Simulation summary

DD-RSH-CAM gives tungsten-site antimony (SbW) in 2H-tungsten disulphide in P6$_3$/mmc (remark: this method missed its lab check on levels) a ZPL of the conduction-band-to-defect transition (initial charge state 0) of 1.32 eV, a Franck-Condon shift d$_{FC}$ for capture of an electron by a center of charge 0 of 0.06 eV, an emission peak energy for radiative electron capture in charge state 0 of 1.26 eV and a PL band width W(300 K) for electron capture by the 0 state of 0.13 eV.